Sc6Al2N (Fm-3m); DFT-r2SCAN (remark: the magnetic order is undecided); net magnetic moment μ: 0.1 μ_B/atom
NaCl(110) [Fm-3m] on top of SrNb2O6(010) [P21/c], coincidence cell 2; r2SCAN+rVV10 with HSE06 band edges; VBM of NaCl relative to SrNb2O6: 0.182 eV; CBM of NaCl relative to SrNb2O6: 2.36 eV